Calculated properties

- Ta2Cu3IrAl2 (P4mm, No. 99): MACE-MPA-0 (machine-learned potential) bulk modulus B0 174 GPa
- Ni2PtMn (P4/mmm, No. 123): r2SCAN meta-GGA lowest Γ-point phonon frequency excluding acoustic modes (imaginary reported as negative) 159.3 cm⁻¹
- LiCu2BiS4 (I-42m, No. 121): r2SCAN+SOC DOS within ~0.4 eV of EF 0.512 states/eV per atom, ΔE_mix vs. I-42m Cu3BiS4 and I-42m Li3BiS4 10.10 meV/atom
- Pt2Zn2Ge (P-3m1, No. 164): r2SCAN+SOC calculated band gap Eg 0.0 eV
- W3Ge2Si4 (C222): DFT (PBEsol) shear modulus (VRH average) 138.9 GPa, E_Hill 343.8 GPa, Hill-averaged Poisson ratio 0.237, longitudinal wave speed cL in a polycrystal 6.116 km/s, transverse sound velocity vt of the polycrystalline aggregate 3.588 km/s, elastic Debye temperature θD 493.3 K
- Nb4N3 (R-3m, No. 166): DFT (PBEsol) (remark: without LO-TO splitting) ω_max(Γ) 545 cm⁻¹
- GaAl2N2Sb (I-4m2, No. 119), on the lattice of GaAl2N2As: revTPSS DOS within ~0.2 eV of EF 0.255 states/eV per atom
- CsRbAuF6 (Cm), +1% biaxial strain in the (010) plane: r2SCAN meta-GGA lowest Γ-point phonon frequency excluding acoustic modes (imaginary reported as negative) 56.25 cm⁻¹
- BaSrZr2O6 (Imm2, No. 44): DFT-LDA calculated minimum vertical band gap 3.582 eV
- GaAl3Sb3As (Pmm2, No. 25), +0.75% biaxial strain in the (100) plane: HSE06 hybrid DFT average volume per atom 28 Å³/atom
- YAl2Ge2 (P-3m1, No. 164): r2SCAN meta-GGA electrical resistivity at 300 K 18 micro-ohm cm
- Ca2CuN2 (C2/m, No. 12): DFT (PBEsol) (remark: without LO-TO splitting) ω_max(Γ) 631 cm⁻¹
- Cu2SnSiO6 (Pmm2, No. 25), on the lattice of Cu2SnGeO6: DFT (PBEsol) largest local spin magnetic moment μ_spin 0.679 Bohr magnetons
- CuScSe2 (I-42d, No. 122): B1WC calculated minimum vertical band gap 2.372 eV
- Tl4Au4Se2TeS (Imm2): DFT-LDA formation energy per atom -0.1 eV per atom
- PtNiAl2 (P4/mmm, No. 123): r2SCAN meta-GGA basal-plane ρe-ph at 300 K 11.40 micro-ohm cm, c-axis electron-phonon resistivity at 300 K 13.83 micro-ohm cm, λep 0.661, electronic MFP λe (T = 300 K) 11.73 nm